Calculated properties

elementary step CH3CH2C(O)CHCHCHC* + * → CH3CH2C(O)CHCCHC* + H* on Ru(0001) by RPBE//rev-vdW-DF2 (remark: not checked against measurements) => Δ_rE for separately adsorbed species -0.18 eV
surface decomposition of CH3OH* to CH3O* + H* on the Si termination of Mo5Si3(110) by optB88-vdW//rev-vdW-DF2 (remark: not checked against measurements) => Δ_rE for separately adsorbed species -1.21 eV
pristine α-Al2O3(0001), ligand transfer O* + CF4 → O-CF3* + F*, which hands F to a top Al atom (originally bonded to 3 O), in-plane supercell area: 1.37 nm2 by rev-vdW-DF2//r²SCAN+rVV10 (remark: not checked against measurements; other bonds change too) => reaction energy referenced to the separated reactants -2.43 eV
surface decomposition of CH3N* to CH3* + N* on the Al termination of Al3Ti(110) by rev-vdW-DF2 (remark: not checked against measurements) => Δ_rE for separately adsorbed species 0.15 eV
elementary step CH2NH2* + * → CHNH2* + H* on Co(0001) by r²SCAN+rVV10//rev-vdW-DF2 (remark: not checked against measurements) => Δ_rE for separately adsorbed species -0.02 eV
elementary step CH3N(C)CH2* + * → CH3N(C)CH* + H* on Ni(111) by rev-vdW-DF2 (remark: not checked against measurements) => Δ_rE for separately adsorbed species 0.10 eV
splitting of CCHCHCHCCHCHC* into co-products CHCHCHC* and CCHCHC* on the (111) face of rhodium by RPBE//rev-vdW-DF2 (remark: not checked against measurements) => Δ_rE for separately adsorbed species 0.24 eV
elementary step CH3C(O)O* + * → CH2C(O)O* + H* on Mo(321) by rev-vdW-DF2 (remark: not checked against measurements) => Δ_rE for separately adsorbed species -0.31 eV
dissociation of adsorbed W(CH3NCH2) into adsorbed W and adsorbed CH3NCH2 on the Si-terminated (112) surface of tetragonal WSi2 by r²SCAN+rVV10//rev-vdW-DF2 (remark: this method puts whole depositions too far uphill; the surface itself rearranges) => Δ_rE for separately adsorbed species 1.11 eV
clean Si(001)-2×1, reaction H2O(g) → OH* + H* (dissociative adsorption) at neighbouring atoms of two dimers in one row (bare Ge and bare Ge), 2.36 nm² cell by HSE06-D3(BJ)//r²SCAN+rVV10 (remark: not checked against measurements; a state with two lone dangling bonds may have a lower, spin-polarized form) => energy of reaction, from isolated reactants to product -0.98 eV
reaction HBr* + O* → OH* + Br* on Si-terminated hexagonal MoSi2(10-11) by rev-vdW-DF2 (remark: not checked against measurements; the surface itself rearranges) => Δ_rE for separately adsorbed species -1.30 eV
bare ZrN(100), etch step CCl4(g) → CCl3 (on 2 Zr) + Cl (on 1 Zr), where the CCl3 is held only through its Cl, with no bond from its C to the surface (CCl4 breaking its C-Cl bond), 1.36 nm² cell by RPBE//r²SCAN+rVV10 (remark: not checked against measurements; a far lower form of the product probably exists; its electronic state is in doubt) => reaction energy referenced to the separated reactants -3.02 eV
(2×1)-reconstructed Si(100) carrying one Cl on every dimer atom, etch step (*Ge)SiCl3 + Cl2(g) → *GeCl + SiCl4(g) (Cl2 breaking the last Si-Ge back bond; once the site has reacted with 2 Cl2; Ge in place of three of the site's Si neighbours), in-plane supercell area: 1.18 nm2 by HSE06-D3(BJ)//r²SCAN+rVV10 (remark: not checked against measurements; includes the strain of a crowded layer) => ΔE_rxn (separated reactants → separated products) -3.75 eV
hydroxylated m-ZrO2(-111) surface (4.5 bridging OH/nm²), reaction O-H* + Hf(NMe2)4 → O-Hf(NMe2)3* + HNMe2 (Hf(NMe2)4 = tetrakis(dimethylamido)hafnium), 1.33 nm² periodic slab model by r²SCAN+rVV10 (remark: not checked against measurements; the gaseous product is hardly bound there) => ΔE, separated reactants → adsorbed products -3.23 eV
reaction HI* → H* + I* on Si-terminated TiSi(210) (axes b < c < a) by rev-vdW-DF2 (remark: not checked against measurements) => Δ_rE for separately adsorbed species -1.16 eV
OH-terminated amorphous SiO2 (4.1 OH/nm²), reaction O-SiH(NMe2)2* → O-SiH2(NMe2)* + MeN=CH2 (β-hydride elimination; following O-H* + SiH(NMe2)3 → O-SiH(NMe2)2* + HNMe2; the grafted Si is bonded to one O of the surface), 1.45 nm² simulation cell by HSE06-D3(BJ)//r²SCAN+rVV10 (remark: not checked against measurements; one patch of a glass that a learned potential made) => energy change of reaction, final state = separated products 2.39 eV, reaction energy to infinitely separated products (best site among those sampled) 2.20 eV, reaction energy ΔE before by-product desorption, products adsorbed 1.58 eV, energy required to desorb the gaseous product 0.81 eV
clean (2×2)-reconstructed AlN(0001) with aluminum adatoms, reaction GeH4(g) → GeH3* + H* (dissociative adsorption; GeH3 goes to the Al rest atom and H to the Al adatom) at an adatom and the nearest rest atom (bare Al and bare Al), 1.00 nm² simulation cell by ωB97M-V//r²SCAN+rVV10 (remark: not checked against measurements; one fragment hasn't reached its own site; other bonds change too; the product isn't quite the equation's) => energy of reaction, from isolated reactants to product -1.64 eV
hydrogen-passivated silicon (001) surface with 2×1 periodicity, reaction Cl(g) + H* → HCl(g) (abstraction by a radical) at a surface Ge atom next to Si, 2.36 nm² simulation cell by HSE06-D3(BJ)//r²SCAN+rVV10 (remark: not checked against measurements) => ΔE_rxn from the separated reactants to the separated products -1.38 eV, reaction energy from separated reactants to adsorbed products, before desorption -1.64 eV, energy required to desorb the gaseous product 0.26 eV
elementary step CH3C* + * → CH2C* + H* on Pt(111) by r²SCAN+rVV10//rev-vdW-DF2 (remark: not checked against measurements) => Δ_rE for separately adsorbed species 0.18 eV
ZnCl* + H* → Zn* + HCl* on the W(110) surface by optB88-vdW//rev-vdW-DF2 (remark: this method puts whole depositions too far uphill) => Δ_rE for separately adsorbed species 1.85 eV
decomposition TiI4* → TiI3* + I* over Al-terminated γ-TiAl(110) by rev-vdW-DF2 (remark: this method puts whole depositions too far uphill; an adsorbed state has a lower form, perhaps behind a barrier) => Δ_rE for separately adsorbed species -1.47 eV
a-HfO2 with a surface OH coverage of 6.7 per nm², reaction [C2H5O]* + HfCp(NMe2)3 → NMe2* + [C2H5O]Hf(C5H5)(NMe2)2 (HfCp(NMe2)3 = (cyclopentadienyl)tris(dimethylamido)hafnium) at a full inhibitor layer of ethanol (bound by EtOH + OH* → C2H5O* + H2O; 5.9 per nm²), less one molecule per cell,, 1.19 nm² periodic slab model by ωB97M-V//r²SCAN+rVV10 (remark: not checked against measurements; one patch of a glass that a learned potential made; other bonds change too; the separated products may be too high) => ΔE_rxn (separated reactants → separated products) 0.24 eV
the reaction CH3N* → CH3* + N* on Si-terminated ZrSi2(021) (axes c < a < b) by r²SCAN+rVV10//rev-vdW-DF2 (remark: not checked against measurements) => Δ_rE for separately adsorbed species -0.76 eV
reaction between surface-bound HI and O that leaves OH and I adsorbed on a PtSi(011) surface terminated by silicon (axis lengths b < a < c) by r²SCAN+rVV10//rev-vdW-DF2 (remark: not checked against measurements; the surface itself rearranges) => Δ_rE for separately adsorbed species -2.67 eV
formation of Ta(HBr)N* from Ta(NH)Br* on the N-terminated (10-11) facet of ε-phase TaN by rev-vdW-DF2 (remark: this method puts whole depositions too far uphill) => Δ_rE for separately adsorbed species 2.31 eV
elementary step Ti(NH2)Br* → TiBr* + NH2* on TiN(100) with mixed N/Ti termination by optB88-vdW//rev-vdW-DF2 (remark: this method puts whole depositions too far uphill) => Δ_rE for separately adsorbed species 1.88 eV
F/NH-terminated amorphous Si3N4 (4.3 F nm⁻², 4.3 NH nm⁻²), reaction Mo(CO)6 → MoC6O6* (in which the surface's Si-N bond parts), 1.16 nm² periodic slab model by optB88-vdW//r²SCAN+rVV10 (remark: not checked against measurements; its edge-sharing tetrahedra may be unusually reactive; one patch of a glass that a learned potential made; the slab has a lower form) => ΔE, separated reactants → adsorbed products -0.46 eV
the reaction SiF* + H* → HF* + Si* on Si-terminated CoSi2(111) by RPBE//rev-vdW-DF2 (remark: not checked against measurements) => Δ_rE for separately adsorbed species 1.52 eV
surface decomposition of SiBr3N(CH3)2* to SiBr2N(CH3)2* + Br* on the Si termination of NbSi2(10-12) by RPBE//rev-vdW-DF2 (remark: not checked against measurements) => Δ_rE for separately adsorbed species -1.45 eV
the reaction Ir(EtCp)(CO)2* + O* → Ir(CO)2* + cyclo[C(CH2CH3)(O)CHCHCHCH]* on Ir(111) by optB88-vdW//rev-vdW-DF2 (remark: this method puts whole depositions too far uphill) => Δ_rE for separately adsorbed species 0.18 eV
SiO* → O* + Si* step on silicon-terminated Mo3Si(110) by RPBE//rev-vdW-DF2 (remark: not checked against measurements) => Δ_rE for separately adsorbed species 0.25 eV
amorphous sp² network of BN, reaction B-N + H2 → B-H + H-N of one molecule with one B-N bond, attack on B bonded to 3 N, cleaving one typical 1.45 Å bond to N that links 3 B, at 116° and 130° to that bond by r²SCAN+rVV10 (remark: this method missed its lab check on reaction energies; the glass is a bond-switching model; the attacked bond doesn't fully break) => reaction energy ΔE referenced to the isolated molecule and the bare glass, negative if favorable 0.12 eV